First-principles data

formula, space group, method, result
PbMg3Cl8, "R-3m, rhombohedral", r2SCAN shifted to the HSE06 gap with spin–orbit coupling, refractive index at 589 nm (across c) 1.89; refractive index at 589 nm (along c) 1.81
ScTa2Ru3, P4/mmm, r2SCAN meta-GGA, magnetic moment 0.0 μB per atom